We ran DFT-HSE06 on a random mixed crystal of Cu2CdSnSeS3 in I-42m, no. 121 and found that its calculated band-gap energy is 0.97 eV. We ran r2SCAN+rVV10 on the (001) surface of BaAuSbTe3 in P21/m (ending in Te over Sb, Te and Ba, from the bulk band edges) and found that its electron affinity χ is 4.35 eV.